Simulation summary

Within SCAN, NaSnCl$_3$ in Pm is found to have a volume of 32.0 Å³ per atom.

delta′-NbN in P6$_3$/mmc was studied in r²SCAN, where its lattice constant a equals 2.970 Å, its lattice constant c equals 5.581 Å, its density equals 8.330 g/cm³, its mean distance to the nearest neighbour equals 2.211 Å, its shortest distance from Nb to its first shell of neighbours equals 2.211 Å and its longest distance from Nb to its first shell of neighbours equals 2.211 Å. As measured, NbN (P63/mmc) has a = 2.97, c = 5.55 Å (δ'). As measured, NbN (NaCl type, Fm-3m) has a density of 8.4 g/cm³.

V$_2$Co$_3$NiSi$_6$ in R3m was studied in MACE-MPA-0 (machine-learned potential), where its shear modulus (Hill average) equals 57.72 GPa, its Young's modulus (Hill average) equals 154.0 GPa, its elastic constant C11 equals 234.1 GPa, its elastic constant C12 equals 120.8 GPa, its elastic constant C13 equals 105.0 GPa and its elastic constant C33 equals 264.9 GPa.

Ca$_2$GeS$_3$ in C2/c was studied in SOGGA, where its mean electron mass equals 0.60 electron masses.

TiTa$_2$Cu in P4mm was studied in r²SCAN, where its density equals 12.10 g/cm³, its mean distance to the nearest neighbour equals 2.753 Å, its lattice constant a equals 3.267 Å, its lattice constant c equals 6.086 Å and its mean distance from the Ta site to its 14 nearest neighbours equals 2.956 Å.

HfSeH$_2$ in R3m was studied in HSE, where its energy of formation equals -0.86 eV per atom.

Within rev-vdW-DF2, C$_2$I$_4$ in P2$_1$/c (at 2 GPa) is found to have a computed band gap of 2.01 eV.

Within SevenNet-l3i5 (machine-learned potential), Ir2Te in P63/mmc is found to have a lowest optical phonon at the zone centre (negative if imaginary) of 57.52 cm⁻¹.

Within r²SCAN, Ta4CrMo in Amm2 is found to have a density of 14.58 g/cm³, a mean distance to the nearest neighbour of 2.669 Å, a lattice constant a of 4.619 Å, a lattice constant b of 3.195 Å, a lattice constant c of 13.45 Å and a mean distance from the Cr site to its 8 nearest neighbours of 2.726 Å.

Within HSE, K$_3$Rb$_3$H$_4$Br$_2$ in C2 (remark: doubtful) is found to have a hole mass (harmonic mean over directions) of 2.961 m_e.

TiFeN in P4/nmm (spins parallel) was studied in r²SCAN, where its density of states within about 0.4 eV of the Fermi level equals 0.443 states/eV per atom, its spin polarisation near the Fermi level equals -22.65 % and its largest spin moment on one atom equals 2.655 μB.

Within optB86b-vdW, SiMnSe$_4$ in C2/m (+0.5% biaxial strain in the (100) plane) is found to have a net moment of 0.46 μB per atom.

2H-TaS2 in P63/mmc (-0.5% biaxial strain in the (0001) plane) was studied in HSE06+D3(BJ), where its computed band gap equals 0.00 eV.

BiInF$_6$ in R-3 was studied in HSE06@PBE, where its computed smallest direct gap equals 6.021 eV.

Within HSE, ZrFe$_2$Ge in Fm-3m (remark: doubtful) is found to have a mean electron mass of 1.80 electron masses.

Within MACE-MPA-0 (machine-learned potential), BaLaNO in R3m is found to have a shear modulus (Hill average) of 41.80 GPa, a Young's modulus (Hill average) of 107.7 GPa, an elastic constant C11 of 149.1 GPa, an elastic constant C12 of 55.00 GPa, an elastic constant C13 of 49.50 GPa and an elastic constant C33 of 158.7 GPa.